hydroxylated (-111) face of monoclinic-phase ZrO<sub>2</sub> bearing 4.5 bridging OH groups per square nanometer, surface Zr atom (bonded to 6 O, and to Cl of the adsorbate; 1.6 Å below the adsorbate-free surface's top heavy atom) beside the adsorbed product of the step O-H* + O-HfCl3* → (O)2HfCl2* + HCl (earlier: HfCl4 binds at O-H and loses Cl as HCl), adsorbed at a surface density of 0.75 × 10¹⁴ per cm² by HSE06 ΔSCF on r²SCAN+rVV10 geometries (remark: its lab check passed, but had no case like this; the product may have lower forms; less sure for a transition metal in a compound) -> zirconium 3d5/2 core-electron binding energy shift (ΔCEBE) from the same level in the substrate -0.29 eV
hydroxylated (001) face of monoclinic-phase HfO<sub>2</sub> bearing 7.6 bridging OH groups per square nanometer, Zr atom (in C11H24N3Zr; bonded to 3 N and 2 C, and to 2 O of the surface) of reacted ZrCp(NMe2)3 (turned into C11H24N3Zr (with H from the slab, on Hf and O)), adsorbed at a surface density of 0.95 × 10¹⁴ per cm² by PBEsol ΔSCF on r²SCAN+rVV10 geometries (remark: not checked against measurements; other products may be lower; less sure for a transition metal in a compound) -> Zr 3d5/2 core-level binding-energy shift relative to Zr bonded to 3 N and 5 C in gaseous ZrCp(NMe2)3 0.48 eV